Simulation summary

Crystal & Symmetry & Theory & Result \\
\hline
LaAtBr$_2$ & P2$_1$/m, No. 11 & r²SCAN+rVV10 & mean Bader basin volume (La) 21.6 Å³; mean Bader basin volume (At) 49.2 Å³; mean Bader basin volume (Br) 32.5 Å³ \\
PtCa$_4$N & C2/c, No. 15 & r2SCAN meta-GGA & mean Bader basin volume (Ca) 17.4 Å³; mean Bader basin volume (Pt) 54.7 Å³; mean Bader basin volume (N) 23.6 Å³ \\
TlLi$_2$NaF$_6$ & R3, No. 146 & r2SCAN meta-GGA & mean Bader basin volume (Na) 8.1 Å³; mean Bader basin volume (Li) 3.0 Å³; mean Bader basin volume (Tl) 15.3 Å³; mean Bader basin volume (F) 14.6 Å³ \\
CrNaF$_4$ & P2$_1$/c, No. 14 & r²SCAN+U & mean Bader basin volume (Na) 8.4 Å³; mean Bader basin volume (Cr) 7.5 Å³; mean Bader basin volume (F) 14.6 Å³ \\
C16H12CdO5 & P2/c & r²SCAN+rVV10 & mean Bader basin volume (Cd) 15.1 Å³; mean Bader basin volume (H) 5.5 Å³; mean Bader basin volume (C) 10.1 Å³; mean Bader basin volume (O) 16.8 Å³ \\
ScPdLaTe$_3$ & P2$_1$/m, No. 11 & r²SCAN+rVV10 & mean Bader basin volume (La) 22.9 Å³; mean Bader basin volume (Pd) 20.4 Å³; mean Bader basin volume (Sc) 11.7 Å³; mean Bader basin volume (Te) 35.9 Å³ \\
MnCd$_2$Te$_3$ & P3m1, No. 156 & r²SCAN+rVV10 & mean Bader basin volume (Cd) 24.3 Å³; mean Bader basin volume (Mn) 17.7 Å³; mean Bader basin volume (Te) 44.7 Å³ \\
Ba8IrIn2 & C2/m & r2SCAN meta-GGA & mean Bader basin volume (Ba) 36.9 Å³; mean Bader basin volume (Ir) 49.4 Å³; mean Bader basin volume (In) 63.1 Å³ \\